Computed values

monoclinic Al<sub>4</sub>Ca<sub>3</sub>Si<sub>2</sub> (space group C2/m, #12)
functional: r²SCAN
E<sub>form</sub>: -0.4 eV atom⁻¹

SrY3Ag4 (space group P4/mmm)
functional: r²SCAN
E<sub>form</sub>: -0.3 eV atom⁻¹

trigonal HfLaSbO<sub>6</sub> (space group P-31c, #163)
functional: r²SCAN
E<sub>form</sub>: -3.0 eV atom⁻¹

tetragonal Ir<sub>3</sub>RhLa<sub>2</sub>Si<sub>4</sub> (space group P-4m2, #115)
functional: r²SCAN
E<sub>form</sub>: -1.1 eV atom⁻¹

triclinic C<sub>13</sub>H<sub>15</sub>N<sub>5</sub>O<sub>2</sub>S (space group P-1, #2)
functional: r2SCAN+rVV10
E<sub>form</sub>: -0.2 eV atom⁻¹

monoclinic TiU<sub>3</sub>Na<sub>4</sub>N<sub>8</sub> (space group C2, #5)
functional: r²SCAN
E<sub>form</sub>: -1.2 eV atom⁻¹

Co5Pt4 (space group I4/mmm)
functional: r²SCAN
E<sub>form</sub>: -0.1 eV atom⁻¹

tetragonal PtNb<sub>5</sub>Ta<sub>2</sub> (space group I4/mmm, #139)
functional: r²SCAN
E<sub>form</sub>: -0.2 eV atom⁻¹

monoclinic titanium pyrophosphate (TiP<sub>2</sub>O<sub>7</sub>) (space group C2/c, #15)
functional: r²SCAN
E<sub>form</sub>: -2.7 eV atom⁻¹

orthorhombic ZnLa<sub>3</sub>O (space group Imma, #74)
functional: r2SCAN+rVV10
E<sub>form</sub>: -1.4 eV atom⁻¹

CuOsCl6 (space group C2/m)
functional: r2SCAN+rVV10
E<sub>form</sub>: -0.7 eV atom⁻¹

hexagonal PdScSi (space group P-62m, #189)
functional: r²SCAN
E<sub>form</sub>: -1.0 eV atom⁻¹